| formula | symmetry | functional | ε′(633 nm) | imaginary relative permittivity (2nk) at 633 nm |
|---|---|---|---|---|
| spinel CuCo$_{2}$Se$_{4}$ | - | DFT-r2SCAN | 6.9 | 16 |
| Ca2ZnAl6 | C2/m | DFT-r2SCAN | -12 | 33 |
| V4Sn2CN | P-3m1 | DFT-r2SCAN | 2.8 | 19 |
| Ra$_{3}$GaN$_{3}$ | P6$_{3}$/m | r2SCAN+rVV10 | 6.8 | 3.3 |
| Ca$_{3}$Pt$_{3}$Cu | Cmcm | DFT-r2SCAN | -2.1 | 13 |
| La$_{5}$Au$_{4}$In | P4/mmm | DFT-r2SCAN | -6.3 | 19 |
| SrLaI$_{4}$ | C2/c | r2SCAN+rVV10 | 3.5 | 1.7 |
| Sr2MgCu4Zn3 | P-4m2 | DFT-r2SCAN | -19 | 10 |
| BaSrF2 | R-3m | DFT-r2SCAN | -0.48 | 3.5 |
| Pt3Zn8 | C2/m | DFT-r2SCAN | -1.9 | 14 |
| Ir$_{2}$Cu$_{3}$Zn$_{3}$ | Pmmm | DFT-r2SCAN | -0.46 | 16 |
| Mg3Pt4Al7 | C2/m | DFT-r2SCAN | -15 | 21 |